Calculated properties

Crystal & Space group & Method & Modulus of rigidity [GPa] & Young's modulus E [GPa] \\
\hline
Nb$_{3}$Te$_{2}$ & I4/mmm & r²SCAN & 25 & 65 \\
Cu$_{2}$CdO$_{4}$ & I4$_{1}$/a & r²SCAN+U & 56 & 148 \\
tapiolite-(Mn) (manganese(II) tantalate) & - & r²SCAN & 90 & 233 \\
Ge2SiS6 & C2/c & r²SCAN+rVV10 & 18 & 44 \\
Ga$_{4}$SnSb$_{2}$Se & I-4 & r²SCAN & 31 & 77 \\
CaBi$_{4}$O$_{9}$ & P2/c & r²SCAN & 42 & 108 \\
Sc6Ni2Pd & Immm & r²SCAN & 27 & 74 \\
CuMnCl$_{3}$ & R-3 & r²SCAN+U+rVV10 & 13 & 33 \\
cubic scandium dodecaboride & - & r²SCAN & 203 & 467 \\
SbAs$_{3}$Se$_{6}$ & P2$_{1}$/m & r²SCAN+rVV10 & 11 & 30 \\
Ho$_{4}$BS$_{3}$ & R-3m & LDA & 51 & 133 \\
MnSc$_{4}$Se$_{7}$ & Cm & r²SCAN & 35 & 91 \\
HfTa$_{2}$N & P4/nmm & PBEsol & 84 & 224 \\
CuHgMn$_{2}$O$_{6}$ & C2/m & r²SCAN+U & 34 & 83 \\
Mo$_{2}$Si & Fddd & r²SCAN & 149 & 375 \\
HfCu$_{4}$Be & R3m & r²SCAN & 86 & 220 \\